{"compound": "ilmenite-type CdGeO3", "method": "Boltzmann equation in r²SCAN", "ratio of coherence conductivity κ_c to total lattice thermal conductivity κ_L at room temperature (BTE with the r2SCAN functional) [%]": 3.00, "κ_ph anisotropy ratio (max/min, 300 K, r2SCAN-BTE)": 1.31, "lowest directional κ_L at room temperature (r2SCAN, phonon BTE) [W m⁻¹ K⁻¹]": 7.35, "r2SCAN BTE mode-averaged phonon linewidth normalized by frequency at room temperature [%]": 1.80, "κ_l,avg at room temperature (r²SCAN) [W m⁻¹ K⁻¹]": 8.9}
{"compound": "CsScTe2", "space_group": "R-3m, No. 166", "method": "HSE06 hybrid DFT", "net magnetization [Bohr magnetons per atom]": 0.0}
{"compound": "RbAg3Al2(110) slab", "space_group": "Cmcm, No. 63", "system": "alternate slab termination", "method": "r2SCAN meta-GGA", "E_surf [J/m²]": 0.7}
{"compound": "FePtSbO6", "space_group": "P-31c, No. 163", "method": "r²SCAN+U", "remark": "without scattering by spins", "lattice thermal conductivity along the a axis at room temperature from the Boltzmann transport equation with r2SCAN+U [W m⁻¹ K⁻¹]": 15.41, "κ_lat,b (300 K, BTE, r²SCAN+U) [W m⁻¹ K⁻¹]": 15.41, "κ_L along c at room temperature (r2SCAN+U, phonon BTE) [W m⁻¹ K⁻¹]": 10.10, "lattice thermal conductivity along the most conductive direction at room temperature (BTE, r2SCAN+U) [W m⁻¹ K⁻¹]": 15.41, "r2SCAN+U BTE mean phonon thermal conductivity at room temperature neglecting phonon-isotope scattering [W m⁻¹ K⁻¹]": 13.74}
{"compound": "Hf2ZnC", "space_group": "Cmcm, No. 63", "method": "r2SCAN meta-GGA", "modulus of rigidity [GPa]": 81, "tensile modulus [GPa]": 205}
{"compound": "MnAl2Si", "space_group": "P42/mnm, No. 136", "method": "r2SCAN meta-GGA", "volume [Å3/atom]": 15}
{"compound": "NaGd4S5", "space_group": "I4/m", "system": "(130) surface", "method": "r2SCAN meta-GGA", "work function Φ [eV]": 2.3}
{"compound": "Na2Zn2O3", "space_group": "P21/c", "method": "r2SCAN meta-GGA", "calculated density [g/cm3]": 4.20, "energy above the convex hull of competing phases [meV per atom]": 6, "cohesive energy [eV per atom]": 3.52}
{"compound": "Ba2AmTiO6", "space_group": "P4/mmm, No. 123", "method": "HSE06 hybrid DFT", "calculated bandgap energy [eV]": 2.5}
{"compound": "Mn4Al11", "space_group": "P-1, No. 2", "method": "r²SCAN, with independent particles", "365 nm k value of the film": 3.12, "n_film(365 nm)": 3.52}
{"compound": "Er2Cu9Ti12O36", "space_group": "P-3, No. 147", "method": "r²SCAN+U", "remark": "4f moments left out", "highest magnetic moment on any atom [μ_B]": 0.69, "saturation magnetisation μ_0M_s [T]": 0.00, "energy by which FM order is favored over the best competing order [meV per magnetic atom]": -3}
{"compound": "SmMnSbO", "space_group": "P4/nmm, No. 129", "method": "r2SCAN meta-GGA", "calculated density [g/cm3]": 6.99, "energy above the convex hull of competing phases [meV per atom]": -63}
{"compound": "YPd2Si2", "space_group": "I4/mmm, No. 139", "method": "DFT (PBEsol)", "modulus of rigidity [GPa]": 59, "tensile modulus [GPa]": 155}
{"compound": "sigma-Nb2Pt", "method": "r2SCAN meta-GGA", "calculated density [g/cm3]": 12.41, "energy above the convex hull of competing phases [meV per atom]": 4, "cohesive energy [eV per atom]": 6.72, "DOS(E_F) [per eV per atom]": 0.93}
{"compound": "Li8TiO6", "space_group": "P63cm, No. 185", "method": "r2SCAN meta-GGA", "a-axis lattice thermal conductivity at room temperature (r2SCAN, phonon BTE) [W m⁻¹ K⁻¹]": 6.25, "BTE-calculated b-direction phonon thermal conductivity κ_ph at room temperature in r2SCAN [W m⁻¹ K⁻¹]": 6.25, "lattice thermal conductivity along the c axis at room temperature (BTE, r2SCAN) [W m⁻¹ K⁻¹]": 6.33, "phonon mean free path at 50% cumulative lattice thermal conductivity at room temperature (BTE, r2SCAN) [nm]": 28.7, "isotopically pure average lattice thermal conductivity at room temperature (r2SCAN, BTE) [W m⁻¹ K⁻¹]": 6.36, "four-phonon contribution to the total scattering rate of heat-carrying phonons at room temperature (BTE, r2SCAN) [%]": 7.9}
{"compound": "211 MAX phase Cr2AlC", "method": "r2SCAN meta-GGA", "chroma": 2, "lightness in CIE L*a*b* colour space": 73, "a* (+ red, − green)": 1, "b*": 2, "lowest principal plasma energy [eV]": 1.47, "intermediate-to-maximum principal plasma frequency ratio": 0.91}